Computed values

According to r2SCAN+D3(BJ)-ATM, the (110) face of vanadium dioxide(R) (6.4 Å film) has a specific surface energy of 0.46 J/m^2.
At the DFT-PBEsol level, the (10-10) face of In3AgPt2Y3 [P-62m, #189] (13.3 Å film) shows a specific surface energy of 1.48 J/m^2.
At the optB86b-vdW level, the (110) face of SnCuAg [F-43m, #216] (8.6 Å film) (remark: doubtful: it includes the strain energy of another functional's geometry) shows a specific surface energy of 0.96 J/m^2.
At the DFT-PBEsol level, the (100) surface of BaPdSiGe2 [I4mm] (4.5 Å film) shows a specific surface energy of 0.86 J/m^2.